Calculated properties

Compound & Method & Remark & Step-foot site energy referenced to the terrace [eV] \\
\hline
a single Ir adatom at a B step (with a triangular microfacet) of Au(111) & r2SCAN+rVV10 & the adatom is metastable, as it's lower once it enters or rearranges the surface; functionals disagree on its spin & -1.152 \\